amorphous-phase InGaZnO4, O atom (bonded to 1 In, 1 Ga and 2 Zn; 2.94 Å from the defect) at interstitial H (charge -1; as a hydroxyl; nearest metals Zn at 2.6 Å, Zn at 2.7 Å, In at 2.7 Å, Ga at 3.1 Å and Ga at 3.3 Å) by HSE06 on r2SCAN geometries (remark: such values missed their lab check; a learned potential made the glass; metals trap two of the electrons, and in HSE06 such forms are almost never as stable as charge +1; includes a lasting rearrangement of the glass) -> C_Q(¹⁷O) 2.24 MHz